DFT results

Crystal & Symmetry & Functional & Shear modulus [GPa] & Young's modulus [GPa] & Poisson ratio & Density [g/cm³] & Hydrostatic bulk modulus [GPa] & Universal anisotropy index \\
\hline
MgAu3Zn3 & R-3 & r2SCAN & 34.4 & 92.9 & 0.35 & 11.2 & 103 & 0.08 \\